Computed values

## (110) tetragonal ScInN2 surface (space group P4/mmm, #123), 9.2 Å thick film
r2SCAN+D3(BJ)-ATM results
EA: 3.46 eV

## cubic Li (lithium) (space group Im-3m, #229)
PBE results
electronic DOS in a window of about ±0.4 eV centered on the Fermi energy: 0.481 states/eV per atom
elastic tensor component C11: 13.74 GPa
elastic tensor component C12: 13.57 GPa
elastic tensor component C44: 13.14 GPa
measured: C11 13.5 GPa (bcc, 298 K), C12 11.44 GPa (bcc, single crystal, 298 K), C44 8.78 GPa (bcc, single crystal, 298 K)